{"formula": "monoclinic Ca2La", "sg": "C2/m", "xc": "r2SCAN meta-GGA", "plasma energy ħω_p [eV]": 1.14, "rms band velocity at the Fermi level [×10⁵ m/s]": 1.62, "ρ0λ product [×10⁻¹⁶ Ω m²]": 67.8, "min. plasma freq. [eV]": 0.80, "maximum plasma energy ħω_p [eV]": 1.33, "electrical resistivity times electron mean free path (ρ·λ) for transport along the best axis [×10⁻¹⁶ Ω m²]": 52.9}
{"formula": "orthorhombic La5Ni2Au2", "sg": "Cmce", "xc": "r2SCAN meta-GGA", "formation energy per atom [eV/atom]": -0.47}
{"formula": "CaPt2SnSb", "sg": "P21/m", "xc": "r2SCAN meta-GGA", "real part of the dielectric constant at a wavelength of 633 nm": -5.5, "imaginary dielectric function ε2(633 nm)": 14}
{"formula": "CaO3", "sg": "Aea2", "xc": "r2SCAN meta-GGA", "effective mass of electrons [m0]": 1.50}
{"formula": "C12H12BN8Tl", "sg": "P-1", "xc": "r²SCAN+rVV10", "average Bader charge of Tl [e]": 0.73, "average Bader charge of B [e]": 2.32, "average Bader charge of C [e]": 0.60, "average Bader charge of N [e]": -1.43, "average Bader charge of H [e]": 0.10}
{"formula": "rhombohedral Na4Y3PuSe8", "sg": "R-3m", "xc": "r²SCAN+rVV10", "magnitude of ms(Pu) with SOC [Bohr magnetons]": 4.62}
{"formula": "orthorhombic Ag3SnCl8", "sg": "C222", "xc": "r²SCAN+rVV10", "EFG Vzz (Sn) [×10²¹ V/m²]": 4.18, "Sn quadrupolar asymmetry parameter ηQ": 0.20}
{"formula": "Ni9Ga2Sn", "sg": "P4/mmm", "xc": "r2SCAN meta-GGA", "mean Ni Bader volume [Å³]": 11.4, "mean Ga Bader volume [Å³]": 11.1, "mean Sn Bader volume [Å³]": 14.5}
{"formula": "rhombohedral Sr3GaN3", "sg": "R3m", "xc": "r2SCAN meta-GGA", "electron eff. mass (ab plane) [m0]": 0.25, "me* along c [m0]": 0.36}
{"formula": "orthorhombic SrLaCuGe3", "sg": "Fmmm", "xc": "r2SCAN meta-GGA", "resistivity–mean free path product along the worst axis [×10⁻¹⁶ Ω m²]": 55.4}
{"formula": "rhombohedral Rb2K2ZnAs2", "sg": "R-3m", "xc": "r²SCAN+rVV10 shifted to the HSE06 gap", "long-wavelength refractive index": 2.26, "high-frequency relative permittivity": 5.12, "real part of the complex refractive index at 589 nm": 2.71, "birefringence Δn at long wavelengths": 0.450, "birefringence value (Δn) at λ = 589 nm": 0.691, "direct absorption edge (α = 1 μm⁻¹) [eV]": 2.15}
{"formula": "KFe2Mo2O10H3", "sg": "C2/m", "xc": "r²SCAN+U shifted to the HSE06 gap", "calculated onset–gap separation (E_onset − E_gap) [eV]": 0.11, "direct absorption edge (α = 10 μm⁻¹) [eV]": 4.18, "linear absorption coefficient (direct transitions, 589 nm) [per μm]": 0.00, "ideal PCE at 0.5 μm absorber thickness (direct transitions only) [%]": 4.9}